Calculations on S diffusion along the Cu(111)/N-terminated WC-type TaN(0001) coincidence interface (surface cell ratio 4:3, misorientation 30°, ε1 = -0.6% and ε2 = -0.6% in TaN) with r2SCAN (remark: this method missed its lab check; an idealized interface) yield a relative stability of substitutional S (energy above the lowest-energy S state there) of 0.00 eV and an energy of the S_Cu–V_Cu pair relative to the most stable S state there of 0.04 eV.